Crystal & Symmetry & System & Method & Change in relaxed work of separation per H atom (bulk-to-surface segregation energy, negative if embrittling) [eV] & Change in relaxed work of separation ΔW$_{sep}$/W$_{sep}$,0 relative to the pure crystal [%] \\
\hline
cubic iron (Fe) & Im$\bar{3}$m, cubic & cleavage fracture along a (110) sheet of H_i defects, 4.55 H atoms/nm² (1 per 4 primitive surface cells), charge-neutral supercell, cleaved between atomic layers 1.97 Å apart & GGA-PBEsol & -1.07 & -13.3 \\